Calculated properties

Crystal; Symmetry; Case; Functional; Result
NbRu3Ni2Al4; Amm2; -; HSE06; density of states within about 0.4 eV of the Fermi level 0.341 states/eV per atom
BaPt2Zn2; I4/mmm; neutral Pt self-interstitial, 25-atom cell; PBEsol; density of states within about 0.4 eV of the Fermi level 0.361 states/eV per atom
A15 Nb3Te; -; -; r2SCAN+SOC; density of states within about 0.4 eV of the Fermi level 0.500 states/eV per atom
beta1-Ni3Si; -; -; WC; density of states within about 0.4 eV of the Fermi level 0.640 states/eV per atom
RhCoNiAl; I-4m2; -; r2SCAN; "density of states within about 0.4 eV of the Fermi level 0.730 states/eV per atom; spin polarisation near the Fermi level -58.30 %; largest spin moment on one atom 1.840 μB"
PuRu2Si2; I4/mmm; substitutional Hf on the Pu site, 1 in 5; LDA; "density of states within about 0.4 eV of the Fermi level 1.499 states/eV per atom; spin polarisation near the Fermi level 63.58 %; net spin moment of the cell 19.72 μB; largest spin moment on one atom 4.733 μB"
Ti4Ni4Ge3Si5; Pm; Co substituting for Ni (site 1 of 4), 1 in 8; HSE06; density of states within about 0.4 eV of the Fermi level 0.392 states/eV per atom
TiAl3-type VPt3; -; substitutional Sb on the vanadium site, 1 in 8; HISS; "density of states within about 0.4 eV of the Fermi level 0.559 states/eV per atom; spin polarisation near the Fermi level 25.53 %; net spin moment of the cell 10.69 μB; largest spin moment on one atom 2.021 μB"